Calculated properties

When the (100) surface of BaAuSn3 [I4mm] (5.0 Å film) is calculated with r²SCAN, the mean distance to the nearest neighbour is 2.942 Å, the distance between the film's outermost nuclei is 3.338 Å and the shortest distance between two atoms is 2.742 Å. We ran r²SCAN on ordered W₀.₅Mo₀.₅ (010) [Cmme, No. 67] (film 6.7 angstroms in thickness) and found that its mean distance to the nearest neighbour is 2.677 Å, its distance between the film's outermost nuclei is 4.333 Å and its shortest distance between two atoms is 2.672 Å. We ran r²SCAN on Au₂AgZn (112̄0) [R3̄m, No. 166] (film 13.1 angstroms in thickness) and found that its mean distance to the nearest neighbour is 2.695 Å, its distance between the film's outermost nuclei is 11.70 Å and its shortest distance between two atoms is 2.614 Å. When a sheet of In2TeS [R3m] (2 layers) is calculated with HSE06+D3, the mean distance to the nearest neighbour is 2.684 Å, the height between the outermost atoms is 13.94 Å and the mean spacing of the layers is 8.658 Å. When a freestanding sheet of Hf₃Te₂ [I4/mmm, No. 139] (2-layer-thick film) is calculated with r²SCAN+D3(BJ), the mean distance to the nearest neighbour is 2.938 Å, the height between the outermost atoms is 15.16 Å and the mean spacing of the layers is 9.095 Å. We ran r²SCAN on CaRu₂CP (100) [Cmcm, No. 63] (film 3.8 angstroms in thickness) and found that its mean distance to the nearest neighbour is 2.075 Å, its distance between the film's outermost nuclei is 2.179 Å and its shortest distance between two atoms is 1.819 Å. When the (10-10) surface of RbVBr3 [P63/mmc] (19.0 Å film) is calculated with r²SCAN, the mean distance to the nearest neighbour is 2.839 Å, the distance between the film's outermost nuclei is 17.14 Å and the shortest distance between two atoms is 2.631 Å. We ran r²SCAN on Ti₃Cu₂Al₄ (001) [C2/m, No. 12] (film 20.3 angstroms in thickness) and found that its mean distance to the nearest neighbour is 2.519 Å, its distance between the film's outermost nuclei is 18.72 Å and its shortest distance between two atoms is 2.386 Å. We ran r²SCAN on Mg₅Bi (101̄0) [P6̄2m, No. 189] (film 14.4 angstroms in thickness) and found that its mean distance to the nearest neighbour is 3.105 Å, its distance between the film's outermost nuclei is 12.80 Å and its shortest distance between two atoms is 3.023 Å. We ran GGA-PBEsol on Li₂EuGeS₄ (100) [I4̄2m, No. 121] (film 9.7 angstroms in thickness) and found that its mean distance to the nearest neighbour is 2.353 Å, its distance between the film's outermost nuclei is 9.279 Å and its shortest distance between two atoms is 2.198 Å. We ran HSE on ZnO (100) [I4/m, No. 87] (film 8.2 angstroms in thickness) and found that its mean distance to the nearest neighbour is 1.906 Å, its distance between the film's outermost nuclei is 7.370 Å and its shortest distance between two atoms is 1.884 Å. We ran GGA-PBEsol on a (001)-cut slab of SrMgZn (approximately 8 Å thick, indexed in the ordered unit cell, with Eu on the outermost Sr sites) and found that its mean distance to the nearest neighbour is 3.012 Å, its height between the outermost atoms is 5.227 Å and its distance from a replaced site to the nearest atom of the rest of the film is 3.315 Å. We ran HSE06+D3 on a sheet of HfZr3S8 [R-3m] (1 layer) and found that its mean distance to the nearest neighbour is 2.545 Å, its height between the outermost atoms is 2.883 Å and its lattice constant a is 7.310 Å. We ran HSE on BaTiO₃ (001) [C2/m, No. 12] (film 12.1 angstroms in thickness) and found that its mean distance to the nearest neighbour is 1.965 Å, its distance between the film's outermost nuclei is 10.68 Å and its shortest distance between two atoms is 1.693 Å. When Cd₄ZnSeTe₄ (100) [I4̄m2, No. 119] (film 6.7 angstroms in thickness) is calculated with HSE, the mean distance to the nearest neighbour is 2.698 Å, the distance between the film's outermost nuclei is 5.019 Å and the shortest distance between two atoms is 2.618 Å. When ScRhAs (101̄0) [P6̄2m, No. 189] (film 22.7 angstroms in thickness) is calculated with r²SCAN, the mean distance to the nearest neighbour is 2.595 Å, the distance between the film's outermost nuclei is 21.63 Å and the shortest distance between two atoms is 2.482 Å.